Formula, Symmetry, Case, Method, Remark, Result
SnF4(s), I4/mmm, etch reaction SnF4(s) + 2 pyridine(g) → SnF4(py)2(g) (py = pyridine), rev-vdW-DF2//r²SCAN+rVV10, only r2SCAN+rVV10 has a lab check's verdict, "overall reaction energy, normalized per atom removed -0.96 eV"
(112) twinning boundary in the β polymorph of Ga2O3, -, -, DFT-r2SCAN, -, nearest-neighbour Ga–Ga distance 2.92 Å; minimum interatomic distance between Ga and O 1.80 Å; nearest-neighbour O–O distance 2.45 Å
gas-phase ion-pair formation e⁻ + Mg(OH)(OEt) → Mg(OH)⁻ + OEt⁺ (rearranged) + e⁻, -, -, ωB97M-V//ωB97X-D3(BJ), not checked against measurements, "E_th (thermochemical, 0 K) 9.12 eV"
trigonal silicon dioxide, #152, "α-quartz structure, in shear on (01-11) along [2-1-10], other stresses relaxed", DFT-r2SCAN, "the indices depend on the axes' setting, which may be turned 180° about c from the usual one", normal strain ε_n across the shear plane at γ = 21% -1.6 %; normal strain ε_n across the shear plane at γ = 24.5% -1.9 %; normal strain ε_n across the shear plane at γ = 28% -2.3 %; normal strain ε_n across the shear plane at γ = 29.8% -2.6 %; normal strain ε_n across the shear plane at γ = 31.5% -3.2 %; normal strain ε_n across the shear plane at γ = 35% -4.1 %